First-principles data

With HSE06@PBE, we obtain for W3MoO12 [Pmmm] (+0.8% biaxial strain in the (010) plane) a calculated band gap E_g of 1.92 eV. With r2SCAN+D3(BJ), we obtain for C7H3F2N [P2_1/m] a calculated band gap E_g of 3.57 eV. With DFT-LDA, we obtain for ZrSnSSe3 [Cm] (+1.6% biaxial strain in the (100) plane) a calculated band gap E_g of 0.00 eV. With HSE06 hybrid DFT, we obtain for In4NSb3 [R3m] (at 4.5 GPa) a calculated band gap E_g of 0.00 eV. Calculations on GaSb2Se [R3m] (+1.8% shear strain between [0001] and [11-20]) with HSE06+D3(BJ) yield a calculated band gap E_g of 0.00 eV. With HSE06 hybrid DFT, we obtain for SbAsTe3 [P21/m] a calculated band gap E_g of 0.52 eV. With HSE06 hybrid DFT, we obtain for Mn4FeRu3Ni4Ga4 [P-43m] (+0.75% uniaxial strain along [111]) a calculated band gap E_g of 0.00 eV. With HSE06 hybrid DFT, we obtain for Cs3Rb2CuSbP [R3m] a calculated band gap E_g of 1.58 eV. With AM05, we obtain for LaPtAlGe [Cmcm] (-1% uniaxial strain along [010]) a calculated band gap E_g of 0.00 eV. With r2SCAN meta-GGA, we obtain for Zr2CuAsP [P3m1] (at 7.5 GPa) a calculated band gap E_g of 0.00 eV. With TASK, we obtain for ordered HfSe1.75Te0.25 [P3m1] (-3% biaxial strain in the (0001) plane) a calculated band gap E_g of 0.00 eV. Calculations on Mn2C [I4/mcm] with DFT (PBEsol) yield a calculated band gap E_g of 0.00 eV. With DFT-LDA, we obtain for ZnSeO4 [I41/a] (+0.75% uniaxial strain along [100]) a calculated band gap E_g of 2.04 eV. With PBEsol+D3(BJ), we obtain for rhombohedral aluminum carbide (+2.4% shear strain between [1-100] and [11-20]) a calculated band gap E_g of 1.06 eV. When unstrained Al4C3 (R-3m) is measured, the band gap is 2.0 eV (approximate value). With HSE06 hybrid DFT, we obtain for Zr3Zn4Si2 [P-62m] a calculated band gap E_g of 0.00 eV. With DFT (PBEsol), we obtain for CsCl-type InY a calculated band gap E_g of 0.00 eV.